crystal; symmetry; theory; volume [Å³ per atom]
NiTeO4; P21/c, #14; hybrid DFT (HSE06); 10.9